orthorhombic LiRhF₄ in Cmmm, uniaxial strain ∥ [010]: -1.2% / DFT (PBEsol) / calculated band gap: 1.0 eV
monoclinic Sn₄SeS₅ in Pm / MACE-MPA-0 (machine-learned potential) (remark: doubtful: it includes the strain energy of another functional's geometry) / formation energy: -0.3 eV per atom
tetragonal TiZn₅Sb in P4/mmm / HSE06 hybrid DFT / formation energy: 0.0 eV per atom
orthorhombic NbMo in Cmmm / r2SCAN meta-GGA / bulk modulus: 225 GPa
trigonal TiW₂ in P-3m1 / r2SCAN meta-GGA / phonon-limited resistivity at 300 K: 16 μΩ cm
CaHfNbIr2 in I-4m2, on the lattice of CaTiNbIr2 / r2SCAN meta-GGA / density of states within about 0.2 eV of the Fermi level: 0.499 states/eV per atom / Drude plasma energy (mean over directions): 3.573 eV / Drude plasma energy (in the basal plane): 3.459 eV / Drude plasma energy (along c): 3.790 eV / resistivity times mean free path, ρλ (mean over directions): 18.18 10⁻¹⁶ Ω m² / resistivity times mean free path, ρλ (in the basal plane): 19.95 10⁻¹⁶ Ω m²
TlVTe3 in C2221 / HSE06 hybrid DFT (remark: without LO-TO splitting) / highest zone-center phonon: 306 cm⁻¹
tetragonal V₂Ru₃Zn in P4/mmm, uniaxial strain ∥ [001]: -2.4% / HSE12 / calculated band gap: 0.0 eV
Mg4Pd6SbAs in C2/m / SevenNet-l3i5 (machine-learned potential) / volume: 17 Å³ per atom
orthorhombic Hg₃ZnTe₄ in Amm2, at 4 gigapascals / MACE-MPA-0+D3(BJ) (machine-learned potential) / volume: 31 Å³ per atom
orthorhombic CdHg₃Te₄ in Amm2 / Stillinger-Weber (force field) / volume: 34 Å³ per atom
Ga7As4Sb3 in R3m, at 2 GPa / HISS / calculated band gap: 0.7 eV
tetragonal HfWNbC₃ in I4mm / r2SCAN meta-GGA / density: 12.05 g/cm³ / mean distance to the nearest neighbour: 2.210 Å / lattice constant a: 3.172 Å / lattice constant c: 13.46 Å / mean distance from the W site to its 6 nearest neighbours: 2.233 Å
cubic Cu₂Ag in Fd-3m / DFT-LDA (remark: doubtful: the average over energy may be far from the value at the Fermi level itself, and can even change the other way) / density of states within about 0.2 eV of the Fermi level: 0.308 states/eV per atom
cubic NbPtIn in F-43m / r2SCAN meta-GGA / formation energy: -0.6 eV per atom
trigonal Ga₃AlN₃Sb in P3m1 / LAK / calculated band gap: 0.0 eV